Simulation summary

## Ba₂CePaP₄ in P2/m, No. 10
r2SCAN+rVV10 results
electrons per atom (filled shells, Ba 5p): 6.0
band centre from the Fermi level (filled shells, Ba 5p): -13.44 eV
electrons per atom (filled shells, Ce 5d): 2.0
electrons per atom (filled shells, Ce 4f): 1.1
band centre from the Fermi level (filled shells, Ce 4f): -0.33 eV
electrons per atom (filled shells, Pa 6d): 2.9

## Sc₂Rh₄GaGe in P4/mmm, No. 123
DFT (r2SCAN) results
electrons per atom (filled shells, Sc 3d): 1.8
band centre from the Fermi level (filled shells, Sc 3d): -3.26 eV
electrons per atom (filled shells, Rh 4d): 8.4
band centre from the Fermi level (filled shells, Rh 4d): -3.24 eV
electrons per atom (filled shells, Ga 4s): 1.2
band centre from the Fermi level (filled shells, Ga 4s): -7.77 eV

## Cr₂MoO₈ in Cm, No. 8
r2SCAN+U+rVV10 results
electrons per atom (filled shells, Cr 3d): 3.9
band centre from the valence band top (filled shells, Cr 3d): -4.25 eV
electrons per atom (filled shells, Mo 4d): 3.3
band centre from the valence band top (filled shells, Mo 4d): -4.79 eV
electrons per atom (filled shells, O 2p): 4.7
band centre from the valence band top (filled shells, O 2p): -3.42 eV

## Ba₂Sr₆Ca₃ in R3̄m, No. 166
DFT (r2SCAN) results
electrons per atom (filled shells, Ba 5p): 6.0
band centre from the Fermi level (filled shells, Ba 5p): -14.57 eV

## TlBa₃I₂ in Immm, No. 71
r2SCAN+rVV10 results
electrons per atom (filled shells, Tl 6s): 1.7
band centre from the Fermi level (filled shells, Tl 6s): -6.09 eV
electrons per atom (filled shells, Tl 6p): 3.5
band centre from the Fermi level (filled shells, Tl 6p): -0.49 eV
electrons per atom (filled shells, Ba 5p): 6.0
band centre from the Fermi level (filled shells, Ba 5p): -14.58 eV

## RaAl₂S₄ in Cccm, No. 66
r2SCAN+rVV10 results
electrons per atom (filled shells, Al 3p): 1.6
electrons per atom (filled shells, S 3p): 4.9
band centre from the valence band top (filled shells, S 3p): -1.52 eV

## Li₄FeNbO₆ in C2, No. 5
r2SCAN+U results
electrons per atom (filled shells, Fe 3d): 5.7
band centre from the valence band top (filled shells, Fe 3d): -5.56 eV
electrons per atom (filled shells, Nb 4d): 2.6
band centre from the valence band top (filled shells, Nb 4d): -4.12 eV
electrons per atom (filled shells, O 2p): 5.1
band centre from the valence band top (filled shells, O 2p): -2.48 eV

## NiPtCuSn in Pmmm
DFT (r2SCAN) results
electrons per atom (filled shells, Sn 5s): 1.4
band centre from the Fermi level (filled shells, Sn 5s): -8.62 eV
electrons per atom (filled shells, Sn 5p): 2.9
band centre from the Fermi level (filled shells, Sn 5p): -4.87 eV